First-principles data

rev-vdW-DF2//r2SCAN+rVV10 predicts that the removal of one surface atom as GeH2(g) on initially bare Si0.5Ge0.5(100), with buckled dimers (p(2×2)), after adsorbing 6.5 HF per nm² (1.23 nm^2 surface supercell) (remark: not checked against measurements; a rebuilt layer, which a real surface needn't reach; an upper bound; one random arrangement of the alloy) has an E_rem, lowest value among the sites found, any ligands sourced from the surface of 2.56 eV.
RPBE//r2SCAN+rVV10 gives the removal of one surface atom as Ir(g) on initially clean Ir(100) after adsorption of 0.9 H atoms per nm² (1.18 nm^2 surface supercell) (remark: not checked against measurements; an upper bound) an E_rem, lowest value among the sites found, any ligands sourced from the surface of 7.16 eV.
RPBE//r2SCAN+rVV10 predicts that the removal of one surface atom as Cu(g) on initially clean Cu(100) after adsorption of 1.0 O atoms per nm² (1.01 nm^2 surface supercell) (remark: not checked against measurements; an upper bound) has an E_rem, lowest value among the sites found, any ligands sourced from the surface of 3.43 eV.
HSE06//r2SCAN+rVV10 predicts that the removal of one surface atom as GaF3(g) on restructured β-Ga₂O₃(010) surface, fluorinated with terminal and bridge-bonded F, onto which 0.7 HF per nm² have been adsorbed (1.37 nm^2 surface supercell) (remark: not checked against measurements; a rebuilt layer, which a real surface needn't reach; an upper bound) has an E_rem, lowest value among the sites found, any ligands sourced from the surface of 3.16 eV.